Calculated properties

## Ca3ScPt4 in P4/mmm, no. 123
r²SCAN results
colour CIELAB (L*): 86
colour CIELAB (a*): 0.00
colour CIELAB (b*): 13
colour CIELAB (C*): 13

## C10H10Cl6N2O2U in P-1, no. 2
r2SCAN+rVV10 shifted to the HSE06 gap results
onset of direct absorption at 1 per μm: 4.62 eV
calculated onset above band gap: 0.26 eV
onset of direct absorption at 10 per μm: 4.78 eV
direct absorption at 589 nm: 0.00 per μm
efficiency of an ideal solar cell 0.5 μm thick by direct absorption: 0.0 %

## MnCmGe2O7 in Cmme, no. 67
r2SCAN+U results
electron effective mass: 7.40 electron masses

## TaMnPd14 in P4/mmm, no. 123
r²SCAN results
electrons per atom (filled shells, Ta 5d): 3.5
band centre from the Fermi level (filled shells, Ta 5d): -3.53 eV
electrons per atom (filled shells, Mn 3d): 5.4
band centre from the Fermi level (filled shells, Mn 3d): -2.98 eV
electrons per atom (filled shells, Pd 4d): 9.3
band centre from the Fermi level (filled shells, Pd 4d): -2.71 eV